First-principles data

Q: What does r2SCAN+D3(BJ) give for C6H8B2O4 [P-1] (+2.4% biaxial strain in the (010) plane)?
A: The conduction-band effective mass is 1.29 m_0.

Q: What does vdW-DF3-opt1 give for C6H10INPbS2 [P-1] (remark: doubtful)?
A: The conduction-band effective mass is 1.90 m_0.